At the DFT-PBEsol level, intermetallic VPtNi [Pmmm, #47] (biaxial ε_∥ = -1.5%, (001) plane) shows a theoretical band gap of 0.00 eV.
According to r2SCAN+rVV10, a two-dimensional crystal of Mo2ReS3Se3 (strained +0.75% along both in-plane axes) (remark: doubtful) has a work function of 4.32 eV.
At the DFT-PBEsol level, Li2Sr2CTe [Pmn21, #31] (under uniaxial strain of +1.6% in the [100] direction) shows an orientationally averaged effective hole mass (harmonic average) of 0.397 m₀, a strain energy of 1.004 meV per atom and a stress along the uniaxial loading direction (positive for tension) of 0.991 GPa.
At the DFT-PBE level, intermetallic FePtPd [P3m1, #156] (remark: not the ground state) shows a net magnetization of 1.22 μB/atom.
At the DFT-PBE level, BaCaHf2O6 (barium calcium hafnium oxide) [P4/mmm, #123] shows an effective mass of electrons of 0.50 m₀.
According to HSE06@PBE, nitratine (NaNO3) [R-3c] (at 3 GPa) has a theoretical band gap of 5.19 eV.
According to PET-OMat-S (machine-learned potential), Hg5S3SeTe [R3m, #160] has a cell volume per atom of 29.6 Å³ per atom.
At the SevenNet-l3i5 (machine-learned potential) level, a two-dimensional crystal of vanadium ditelluride (strained +2% along both in-plane axes) shows a strain energy of 3.851 meV per atom and a mean normal membrane stress (tension positive) of 0.739 N/m.
According to DFT-PBE, intermetallic Fe2PtNi9 [P4/mmm, #123] has a lattice parameter along the a axis of 3.586 Å, a c of 10.73 Å, a crystal density of 10.05 g/cm3 and a mean NN distance of 2.498 Å.
At the DFT-PBEsol level, ordered GaSe0.25S0.75 [Pm, #6] (remark: without LO-TO splitting) shows a top zone-centre optical mode of 378 1/cm.
According to SevenNet-l3i5 (machine-learned potential), half-Heusler MnCoTe has a heat of formation of -0.14 eV atom⁻¹.
At the DFT-r2SCAN level, GeSb2SeTe3 [Imm2, #44] shows a longest Se bond length in the first coordination shell of 2.430 Å.
At the DFT-r2SCAN level, Li2AgSn [F-43m] shows a density of states within about 0.2 eV of the Fermi energy of 0.264 states/eV per atom and a mean Fermi speed of 10.21 10⁵ m/s.
According to DFT-r2SCAN, Ba2TiSnO6 (barium titanium tin oxide) [P4/mmm, #123] (under uniaxial strain of +1.5% in the [110] direction) (remark: doubtful) has an effective mass of electrons of 0.74 m₀.
At the DFT-PBE level, B2 CoAl [Pm-3m] (remark: doubtful) shows a density of states within about 0.2 eV of the Fermi energy of 0.447 states/eV per atom, an elastic stiffness constant C11 of 280.4 GPa, a Hill-averaged Poisson ratio of 0.246 and a longitudinal sound speed in the polycrystalline material of 7.279 km s⁻¹.
At the DFT (LDA) level, Ga3P2As [P3m1, #156] shows a theoretical band gap of 1.21 eV.
According to DFT (LDA), TiSi3C4 [P3m1, #156] has a compression modulus of 211 GPa.
At the DFT-r2SCAN level, ordered Hf0.25Zr0.75O2 [P2, #3] shows an effective mass of electrons of 1.46 m₀.
According to optB86b-vdW, AuH4CoO4 [P-1] (remark: doubtful) has a density of states within about 0.2 eV of the Fermi energy of 0.341 states/eV per atom and a spin polarisation near the Fermi level of -53.79 %.
According to DFT (LDA), Sn2Si4C3Ge3 [P3m1, #156] has a heat of formation of 0.40 eV atom⁻¹.
At the DFT (LDA) level, AlBAs2 [R3m, #160] (under uniaxial strain of +3% in the [0001] direction, other dimensions fixed) shows a lowest zone-center optical phonon frequency (negative if imaginary) of 90.90 1/cm.
At the MACE-MPA-0 (machine-learned potential) level, ordered In0.5Ga0.5As [P3m1, #156] (with the lattice vectors of InGaP2) shows a lowest zone-center optical phonon frequency (negative if imaginary) of 28.66 1/cm.
At the DFT-PBEsol level, intermetallic TaCd3 [Pm-3m, #221] shows a compression modulus of 121 GPa.
According to LAK, intermetallic IrPtCu6 [P-6m2, #187] has a theoretical band gap of 0.00 eV.